First-principles data

## NiTi in Pnma, (100) surface, 10.2 Å film
DFT-HSE06 results
WF: 3.09 eV